Simulation summary

We ran optB86b-vdW on r2SCAN geometries on the point defect Co_Si in titanium disilicide (Fddd, No. 70) (remark: not checked against measurements) and found that its defect formation energy of dissolved Co, chemical potentials fixed by bulk Co and bulk Si is 1.41 eV.

When NO(ads) on surface-fluorinated monoclinic-phase ZrO2(-111) with 18.0 F per 100 Å² (molecular adsorption, coverage 0.75 nm⁻²) is calculated with r2SCAN+rVV10 (remark: the surface is metastable, as it has a lower form), the shortest N_ads–Zr_surf bond distance is 2.70 angstrom and the largest change in nitrogen-oxygen bond length on adsorption is -0.011 angstrom.

We ran HSE on the point defect O_C in cubic diamond (carbon) (energetically preferred configuration in each charge state) and found that its relaxation volume ΔV_rel of the -1 charge state, Fermi energy at the valence band edge is 4.7 Å3, its relaxation volume (charge state -1, electron reservoir at the CBM) is 3.9 Å3, its minimum dE_f/dε over defect orientations for biaxial tensile strain in the (001) plane, q = -1, EF at the VBM is -328 meV/%, its largest (most positive) strain derivative of the formation energy among defect orientations, (001) biaxial tension, charge state -1, Fermi level at the valence band maximum is -80 meV/%, its minimum ∂E_form/∂ε over orientations, uniaxial tension along [110] with lateral relaxation, charge state -1, Fermi level at Ev is -184 meV/% and its upper limit over orientations of the formation energy vs. tensile strain slope, uniaxial stress along [110], charge -1, Fermi energy at the valence band edge is 70 meV/%.

When Rh on Ru's site at the top of the slip by 1/3[-12-10] on (10-10) in ruthenium (P6_3/mmc, No. 194) is calculated with r²SCAN (remark: not checked against measurements; the reference site may not be converged), the segregation energy at the site closest to the fault plane (negative = bound) is -0.116 eV.

When the gas-phase dissociative electron attachment e⁻ + ZrCpMe2 → ZrCpMe + CH3⁻ is calculated with B2GP-PLYP-D3(BJ)//ωB97X-D3(BJ) (remark: not checked against measurements), the thermochemical onset at 0 K is 3.01 eV.

We ran DD-RSH-CAM on the point defect Pd_i in β-gallium oxide (C2/m, No. 12) (remark: a lower state may be missing; this method missed its lab check on levels) and found that its zero-phonon transition energy for hole capture by the q = +1 defect is 3.00 eV, its Franck-Condon shift dFC for capture of a hole by a center of charge +1 is 1.55 eV, its average vibrational quantum for hole capture by a center of charge +1 is 55 meV, its Huang–Rhys factor S (lower bound, hole capture, q = +1) is 28.1, its classical energy barrier for hole capture by multiphonon emission at charge +1 is 0.34 eV and its photoluminescence peak energy for radiative recombination of a valence-band hole with the defect in charge state +1 is 1.45 eV.

When the gas-phase reaction Sn(NEt2)4 + HF → SnF(NEt2)3 + HNEt2 is calculated with PBE0-D3(BJ) (remark: not checked against measurements), the 298 K reaction enthalpy is -75.8 kJ/mol and the entropy of reaction at 298 K and 1 bar is 69 J/(mol K).

When the sublimation Al2(StBu)6(s) → Al2(StBu)6(g) (molecular crystal, space group P-1, 1 formula unit per primitive cell, an ordered model of a disordered crystal) is calculated with r2SCAN-D4//rev-vdW-DF2 (remark: the same calculation in rev-vdW-DF2 missed its lab check on differences between like compounds), the static-lattice sublimation energy is 154.2 kJ/mol, the subl. enthalpy (298 K, ΔE_static − 2RT approximation) is 149.2 kJ/mol and the dispersion component (D4) of the static energy of sublimation is 112.2 kJ/mol.

When SiH2F2 on Si-terminated h-MoSi2(10-11) is calculated with optB88-vdW//rev-vdW-DF2 (remark: the same calculation in rev-vdW-DF2 missed its lab check), the binding energy to the surface (negative if bound) is -0.31 eV and the E_form (ref. HF(g), SiH4(g), H2(g)) is -2.89 eV.

When an O atom (bonded to 1 In, 1 Ga and 1 Zn; 2.73 Å from the defect) at an O vacancy holding one H (charge +1; as H on metal; the missing O was bonded to 1 In and 2 Ga; nearest metals Ga at 1.8 Å, Ga at 1.8 Å, In at 2.2 Å, Zn at 3.4 Å and In at 3.4 Å) in low-density non-crystalline InGaZnO4 (mass density 5.53 g/cm³) is calculated with LAK on r2SCAN geometries (remark: such values missed their lab check; a learned potential made the glass), the ¹⁷O NMR quadrupolar coupling parameter C_Q is 5.25 MHz.

When CH4 adsorbed on Ir(111) precovered with 7.8 CH per nm² (1.03 nm² cell) is calculated with rev-vdW-DF2, the carbon–hydrogen bond length in the adsorbate is 1.10 angstrom.

We ran r2SCAN+rVV10 on NF3 on low-cristobalite SiO2(101) with OSiMe3 and OH densities of 2.4 and 2.4 per nm², respectively (molecular adsorption, coverage 0.61 nm⁻²) (remark: not checked against measurements; one of several forms of this termination; at best metastable, as a reacted form is lower in r2SCAN+rVV10) and found that its ΔE_ads (negative means binding) is -0.31 eV.

When the (Nb_Hf + V_O) complex in monoclinic hafnium oxide (oxygen site having 3 hafnium neighbours, mean distance 2.08 Å, excess of spin-up over spin-down worth 1 μB at charge -2 and 2 μB at charge -3, charge -2 relaxed to a metastable form) is calculated with HSE (remark: a lower electronic state was found; the spin is unsure; the host also self-traps holes; such energies were too low in their lab check), the vertical PL energy, valence band hole captured by the defect at q = -3 is 4.54 eV.

When the reaction Si3H8(g) → SiH(SiH3)2* + H* (dissociative adsorption) at the two atoms of the upper terrace's last dimer (bare Si and bare Si) on Si(001)-(2×1) with SB steps having rebonded edges and H passivation away from the reaction site (periodic surface cell, 4.73 nm²) is calculated with rev-vdW-DF2//r2SCAN+rVV10 (remark: not checked against measurements), the ΔE_ads before reaction (negative if bound) is -0.52 eV and the reaction energy relative to the separated reactants is -2.35 eV.

When the point defect Ge_Zr in ordered PbZr0.5Ti0.5O3 (R3m, No. 160) is calculated with r²SCAN (remark: this charge state isn't settled), the nearest-neighbour Ge–O distance, charge state -2 is 1.92 angstrom and the Ge off-site displacement, q = -2 is 0.29 angstrom.

When gas-phase SiF⁺ production via e⁻ + SiF(NCO) → SiF⁺ + NCO + 2e⁻ is calculated with PBE0-D3(BJ)//ωB97X-D3(BJ) (remark: not checked against measurements), the thermochemical onset at 0 K is 12.39 eV.